formula	case	method	remark	result
reaction Si3H8* → SiH3SiH2* + SiH3* on Si-terminated IrSi(011) (axes b < a < c) precovered with 8.9 Cl per nm²	supercell area of 1.57 nm²	optB88-vdW//rev-vdW-DF2	the same calculation in rev-vdW-DF2 missed its lab check on clean surfaces' barriers; only an estimate, as no saddle converged	activation barrier relative to the adsorbed reactant 2.75 eV; Ea,rev (from separately adsorbed products) 4.34 eV; saddle-point energy with respect to the gaseous reactant 2.18 eV
S at the Mo(110)/N-terminated wurtzite AlN(000-1) coincidence interface	Γ = 1/0.84 atoms/nm², 6:5 interface supercell, twisted by 19.5°, AlN lattice strained 1.4% and -0.6%	DFT-PBEsol	not checked against measurements; an idealized interface, with no sites tried inside the AlN	ΔE_seg for the most stable segregation site, bulk Mo substitutional reference (negative = attractive) -2.16 eV